Simulation summary

Compound  Space group  Case  Theory  Remark  Result
Ba4Zr3O10  I4/mmm  Na substituting for Ba (9-fold site), 1 in 8  r2SCAN+rVV10  -  M<sub>tot</sub> per cell 0.975 μ_B; highest spin magnetic moment among all atomic sites 0.106 μ_B
CuScCaS<sub>2</sub>Te  Cmcm  neutral Te antisite on the Cu site (TeCu), 36-atom host supercell  HSE06 hybrid DFT  -  calculated HOMO-LUMO energy gap ΔE<sub>HL</sub> 0.000 eV
PbZnO2  P4mm  sheet, 2 layers  DFT-LDA  doubtful  work function φ 4.39 eV
Pd<sub>3</sub>V  Pm-3m  Pd-site Be (Be<sub>Pd</sub>), site fraction 1/24  DFT (PBEsol)  -  electronic density of states near the Fermi level (within about 0.4 eV) 0.975 states/eV per atom; spin polarization near E<sub>F</sub> 79.85 %; highest spin magnetic moment among all atomic sites 1.519 μ_B